DFT results

formula & method & remark & diffusion barrier of the P_RuV_Ru pair along [-12-1-3] [eV] & migration barrier of the pair of substitutional P and a vacancy on Ru sites (in the plane, perpendicular to [-12-1-3]) [eV] \\
\hline
P diffusion along the (21-31) twin boundary in hcp Ru & RPBE & the same calculation in r2SCAN missed its lab check; may depend on the cell's width & 1.51 & 1.79 \\